Computed values

With transition-state theory on r²SCAN+rVV10, we obtain for the reaction GaCl2* → GaCl* + Cl* (decomposition of an adsorbed fragment; the group's Cl moves to a surface Si atom that is three or more bonds from its site, and its Ga atom bonds to a surface Si atom that is two bonds from its site) at the two atoms of one dimer (Si-GaCl2 and Si-Cl) on otherwise clean Si(001)-2×1 (2.36 nm² cell) (remark: this method missed its lab check on barriers; a lower path may exist; a state with two lone dangling bonds may have a lower, spin-polarized form; the reference surface isn't in its lowest form) a log10(k/s⁻¹) from an intermediate at 400 °C of 12.1, a log10(k/s⁻¹) from an intermediate at 600 °C of 12.2, a log10(k/s⁻¹) from an intermediate at 800 °C of 12.2 and a log10(k/s⁻¹) from an intermediate at 1000 °C of 12.3.